DFT results

Calculations on a 2D form of niobium(IV) sulfide with PBE yield a workfunction of 5.36 eV.

With GFN1-xTB (tight binding), we obtain for kochkarite (Bi4PbTe7) in P-3m1 (+0.75% equibiaxial strain in (0001)) a volume of 30.4 Å³/atom.

With r2SCAN+D3(BJ), we obtain for ZrHf4Se10 in P-3m1 (-2.4% equibiaxial strain in (0001)) a strain perpendicular to the (0001) plane of 1.014 %.

With PBE, we obtain for AlSc6N7 in C2/m an E_form of -1.74 eV per atom.

Calculations on AlIn3PAs3 in Pm with PET-OMAD-S (machine-learned potential) (remark: without LO-TO splitting) yield a highest Γ-point phonon frequency of 394 cm⁻¹.

With PBE, we obtain for HCdOBr in P63mc (on the lattice of HCdOCl) a mean nearest-neighbor separation of 1.752 angstrom and an average Br-site bond length (6 nearest neighbors) of 2.795 angstrom.

With PBEsol, we obtain for Re2AuNaO8 in I-4 (cell parameters taken from CuAuRe2O8) a calculated smallest direct gap of 1.144 eV.

With r2SCAN, we obtain for SnHfS2Se2 in P3m1 (remark: doubtful: it includes the strain energy of another functional's geometry) an E_form of -1.05 eV per atom.

With vdW-DF-C09, we obtain for LiAuCuGa in F-43m a calculated energy gap of 0.00 eV.

Calculations on TiO2 in Pnma with MS2 (remark: doubtful: it includes the strain energy of another functional's geometry) yield an E_form of -3.07 eV per atom. In experiments on TiO2 (phase not stated), the formation enthalpy is -944.7 kJ/mol (298 K).

With BKS (force field), we obtain for α-cristobalite silicon(IV) oxide (shear strain of +3.38% between the [110] and [001] directions) an energy difference ΔE with respect to the unstrained lattice of 3.366 meV per atom and a shear stress component of 2.422 GPa.

Calculations on CrNbSe2 in P-6m2 (+2% biaxial strain in (10-10), no Poisson relaxation) with PBEsol (remark: not the ground state) yield a mean nearest-neighbor separation of 2.537 angstrom, a minimum distance from Nb to its nearest neighbors of 2.585 angstrom and a maximum distance from Nb to its first-shell neighbors of 2.597 angstrom.

Calculations on a 2D form of ReMo2S3Se3 (+0.75% equibiaxial in-plane strain) with r2SCAN yield a mean nearest-neighbor separation of 2.435 angstrom, a thickness excluding van der Waals radii of 3.316 angstrom, a minimum distance from Se to its nearest neighbors of 2.522 angstrom and a maximum distance from Se to its first-shell neighbors of 2.548 angstrom.

Calculations on Ti2TaNbN4 in P2/m (at 8 GPa) with PET-OMAD-S (machine-learned potential) yield a volume of 9.6 Å³/atom.

With MACE-MPA-0 (machine-learned potential), we obtain for Cu2MgSiO4 in P-3m1 a lowest optical phonon frequency at Γ (imaginary shown as negative) of 77.86 cm⁻¹.

With PBEsol, we obtain for TiAl2SrO6 in R32 (12 GPa) a volume of 9.4 Å³/atom.

Calculations on TiHfPb2O6 in I4/m (-1.6% equibiaxial strain in (001)) with PBE yield an energy difference ΔE with respect to the unstrained lattice of 6.012 meV per atom and a mean in-plane stress σ_∥ (positive = tensile) of -4.607 GPa.

With rSCAN, we obtain for cubic perovskite calcium hafnium oxide (remark: doubtful) a directional harmonic mean hole mass ⟨1/m_h*⟩⁻¹ of 1.333 mₑ.

With PBEsol, we obtain for Ag4AsF in R-3m a unit-cell parameter a of 4.753 angstrom, a c of 15.29 angstrom, a calculated density of 8.753 g/cm^3 and a mean nearest-neighbor separation of 2.460 angstrom.

With PBEsol, we obtain for a 2D form of WCSe (+0.75% equibiaxial in-plane strain) a workfunction of 4.11 eV.

Calculations on BiAuH4 in Cmmm (3 GPa) with LDA yield a volume of 11.6 Å³/atom.

With rev-vdW-DF2, we obtain for MoNb7N8 in Pmm2 (+1.6% equibiaxial strain in (010)) a N(E) within ~0.4 eV of E_F of 0.246 states/eV per atom.

With PBEsol, we obtain for CuVBr2F in P2/m (10 GPa) a N(E) within ~0.2 eV of E_F of 0.469 states/eV per atom, a spin polarization near the Fermi level of 58.52 % and a largest on-site spin moment of 2.324 Bohr magnetons.

Calculations on PdCaCl6 in R-3 with PBE yield an E_form of -1.09 eV per atom.

Calculations on NiPt2Fe in Pmmm with EAM (force field) yield a bulk modulus B of 212 GPa.

With MACE-MPA-0+D3(BJ) (machine-learned potential), we obtain for HgZn3Se4 in Pm (-0.5% equibiaxial strain in (010)) a volume of 24.3 Å³/atom.

With PBEsol, we obtain for Pb4SSe3 in R-3m (-1% uniaxial strain along [11-20]) a volume of 27.6 Å³/atom.

Calculations on WV4TaC6 in P-6 (+0.8% equibiaxial strain in (0001)) with r2SCAN+rVV10 yield a N(E) within ~0.4 eV of E_F of 0.838 states/eV per atom.

With PBE+D3(BJ), we obtain for indium mononitride an E_form of 0.02 eV per atom. When it is measured, the formation enthalpy is -4.8 kcal/mol (298 K).

With PBE, we obtain for alpha-gallium sesquioxide (under uniaxial strain of -1.2% in the [0001] direction) a unit-cell parameter a of 5.080 angstrom, a c of 13.48 angstrom, a calculated density of 6.201 g/cm^3, a mean nearest-neighbor separation of 1.952 angstrom, a minimum distance from Ga to its nearest neighbors of 1.952 angstrom and a maximum distance from Ga to its first-shell neighbors of 2.104 angstrom. Measurements on unstrained Ga2O3 (α (corundum type), R-3c) find a = 4.979, c = 13.429 Å (297 K, X-ray diffraction). Measurements on unstrained Ga2O3 (α, R-3c) find a density of 6.44 g/cm³ (X-ray density).

Calculations on Sb2FeGaO6 in R3 with WC yield a largest on-site spin moment of 3.883 Bohr magnetons.

Calculations on Co4HfTaSi4 in Cmmm with PET-OMat-S (machine-learned potential) yield an E_form of -0.63 eV per atom.